DFT results

[r2SCAN+rVV10] zinc-blende InSb (F-43m), Zr on In's site: d_min(Zr–Sb), q = +1 = 2.83 Å, Δr(Zr) from the lattice site, q = +1 = 0.14 Å